Calculated properties

| Compound | Symmetry | Functional | Mixing energy relative to InGaO₃ and InAlO₃ in the Cm structure [meV per atom] |
|---|---|---|---|
| AlGaIn₂O₆ | Cm, No. 8 | DFT-PBE | -4.739 |